Computed values

crystal	case	method	remark	initial-state O 1s binding energy relative to the average for oxygen in the defect-free film [eV]	defect-induced initial-state shift in the O 1s binding energy of the same atom [eV]
amorphous InGaZnO4 of low density (4.75 g/cm³)	O atom (bonded to 1 In and 3 Zn; 3.70 Å from the defect) at an O vacancy (charge 0; the missing O was bonded to 2 Ga and 1 Zn; nearest metals Ga at 2.1 Å, Ga at 2.4 Å, Zn at 2.6 Å, In at 3.6 Å and In at 3.6 Å)	DFT (r2SCAN)	not checked against measurements; a learned potential made the glass; with the core hole its sign may differ	0.18	0.00